Simulation summary

r²SCAN predicts that Be on Si's site in 3C-SiC (F-43m) has a shortest Be–C separation, defect charge -1 of 1.84 angstrom and a distance of the Be atom from the lattice site, charge -1 of 0.13 angstrom.